amorphous InGaZnO4 with a low mass density of 5.24 g cm⁻³, O atom (bonded to 2 In and 1 Zn; 1.82 Å from the defect) at interstitial H (charge -1; as a hydroxyl; nearest metals Zn at 2.5 Å, In at 2.7 Å, In at 2.9 Å, Zn at 3.0 Å and In at 3.4 Å)
functional: HSE06 on r2SCAN geometries
remark: such values missed their lab check; a learned potential made the glass; the structure isn't a minimum in HSE06; it may ionize in a larger cell; metals trap two of the electrons, and in HSE06 such forms are almost never as stable as charge +1
C_Q(¹⁷O): 3.83 MHz